Calculated properties

Pb3HfNb2O9 (space group P4/mmm) by SevenNet-l3i5 (machine-learned potential) → lowest optical phonon frequency at Γ (imaginary shown as negative) -70.44 cm^-1
Cd₃SSeTe (space group P3m1, trigonal), +3% biaxial strain in the (0001) plane by r2SCAN → lowest optical phonon frequency at Γ (imaginary shown as negative) 29.05 cm^-1
NiAl₂ (space group I4/mmm, tetragonal), +0.5% biaxial strain in the (001) plane by PBEsol → lowest optical phonon frequency at Γ (imaginary shown as negative) 203.3 cm^-1
LaZnPO (space group P4/nmm, tetragonal), -1% biaxial strain in the (100) plane by PBE → lowest optical phonon frequency at Γ (imaginary shown as negative) 62.69 cm^-1
Hg₂SeTe (space group P4̄m2, tetragonal) by PET-OMat-S+D3(BJ) (machine-learned potential) → lowest optical phonon frequency at Γ (imaginary shown as negative) 16.14 cm^-1
AuGaAl (space group F4̄3m, cubic) by PBE → lowest optical phonon frequency at Γ (imaginary shown as negative) 149.9 cm^-1
TlGaS₂, 2D sheet, +2% biaxial strain in its plane by r2SCAN → lowest optical phonon frequency at Γ (imaginary shown as negative) 48.19 cm^-1
hexagonal-diamond Ge (space group P63/mmc), -2.4% biaxial strain in the (0001) plane by GFN1-xTB (tight binding) → lowest optical phonon frequency at Γ (imaginary shown as negative) 46.02 cm^-1
rhombohedral graphite (C) (space group R3̄m, rhombohedral), +1% biaxial strain in the (0001) plane by r²SCAN+rVV10 → lowest optical phonon frequency at Γ (imaginary shown as negative) 877.0 cm^-1
Ga₂AlP₃ (space group P3m1, trigonal), -1.2% biaxial strain in the (0001) plane by PBEsol → lowest optical phonon frequency at Γ (imaginary shown as negative) 50.13 cm^-1
HfSiO₄ (space group P4̄m2, tetragonal) by SevenNet-l3i5 (machine-learned potential) → lowest optical phonon frequency at Γ (imaginary shown as negative) -106.0 cm^-1
half-Heusler ScAuSn, -1.5% uniaxial strain along [001] by PBE → lowest optical phonon frequency at Γ (imaginary shown as negative) 145.5 cm^-1
SrLaGaO4 (space group I4mm), on the lattice of SrLaAlO4 by MACE-MPA-0 (machine-learned potential) → lowest optical phonon frequency at Γ (imaginary shown as negative) 106.1 cm^-1
WMoS₂Se₂ (space group P6̄m2, hexagonal), at 6 GPa by GFN1-xTB (tight binding) → lowest optical phonon frequency at Γ (imaginary shown as negative) 43.70 cm^-1
SnGe (space group C2/m, monoclinic), +0.75% biaxial strain in the (001) plane by GFN1-xTB (tight binding) → lowest optical phonon frequency at Γ (imaginary shown as negative) 10.04 cm^-1
Mg₃ZnO₄ (space group Cmmm, orthorhombic), +1.2% biaxial strain in the (001) plane by PBE → lowest optical phonon frequency at Γ (imaginary shown as negative) 137.7 cm^-1, mean electronic dielectric constant ε∞ 3.718
CrFePtNi (space group P4mm, tetragonal) by PET-OMat-S (machine-learned potential) → lowest optical phonon frequency at Γ (imaginary shown as negative) 110.0 cm^-1
HfTiCN (space group P3m1, trigonal) by PBE → lowest optical phonon frequency at Γ (imaginary shown as negative) 188.3 cm^-1
alpha-Ti (space group P63/mmc) by PET-OMAD-S (machine-learned potential) → lowest optical phonon frequency at Γ (imaginary shown as negative) 135.9 cm^-1
EuGaAl₃ (space group I4̄m2, tetragonal) by SevenNet-l3i5 (machine-learned potential) → lowest optical phonon frequency at Γ (imaginary shown as negative) -38.27 cm^-1
Sr2CaGa3Sn3H3 (space group R3) by r2SCAN → lowest optical phonon frequency at Γ (imaginary shown as negative) 73.51 cm^-1
BaFCl (space group P4/nmm) by PBEsol → lowest optical phonon frequency at Γ (imaginary shown as negative) 80.79 cm^-1, mean electronic dielectric constant ε∞ 3.072, zero-frequency electronic refractive index (directional average) 1.753, refractive index difference ne − no -0.013; vs observed: refractive index = 1.64 (tetragonal, single value)
SiGe (space group P3m1, trigonal) by Tersoff (force field) → lowest optical phonon frequency at Γ (imaginary shown as negative) 78.83 cm^-1
wurtzite InN, -3% biaxial strain in the (10-10) plane, other dimensions held by PBE → lowest optical phonon frequency at Γ (imaginary shown as negative) 78.31 cm^-1
Al₂AsSb (space group R3m, rhombohedral) by SevenNet-l3i5 (machine-learned potential) → lowest optical phonon frequency at Γ (imaginary shown as negative) 43.58 cm^-1
MgZnO₂ (space group P3m1, trigonal), +2% biaxial strain in the (0001) plane by PET-OMat-S (machine-learned potential) → lowest optical phonon frequency at Γ (imaginary shown as negative) 138.2 cm^-1
SiZrCN (space group P4/mmm, tetragonal) by PBEsol → lowest optical phonon frequency at Γ (imaginary shown as negative) -279.6 cm^-1
GaBP₂ (space group P4̄m2, tetragonal) by LDA → lowest optical phonon frequency at Γ (imaginary shown as negative) 162.0 cm^-1
AlBNAs (space group P3m1) by LDA → lowest optical phonon frequency at Γ (imaginary shown as negative) -32.91 cm^-1
AuCuSn₂ (space group P3̄m1, trigonal) by PBE → lowest optical phonon frequency at Γ (imaginary shown as negative) 85.60 cm^-1
ReSTe (space group P6₃mc, hexagonal) by r²SCAN+D3(BJ)-ATM+SOC → lowest optical phonon frequency at Γ (imaginary shown as negative) 20.28 cm^-1
AuHg₃ (space group Pm3̄n, cubic) by PET-OMat-S (machine-learned potential) → lowest optical phonon frequency at Γ (imaginary shown as negative) -33.08 cm^-1